Computed values

Within optB88-vdW//rev-vdW-DF2, the fragmentation of surface-bound Al(CH3)2Cl into Al(CH3)Cl and CH3 adsorbates on Al-terminated Al3Ta(110) after preadsorption of 17.9 × 10¹⁴ Ta atoms/cm² (supercell area of 1.4 nm²) (remark: the same calculation in rev-vdW-DF2 missed its lab check on clean surfaces' barriers; no saddle, as the path falls straight to the products; further bonds break past the saddle) is found to have an apparent barrier along the proposed path, referenced to the gas-phase reactant of -3.35 eV.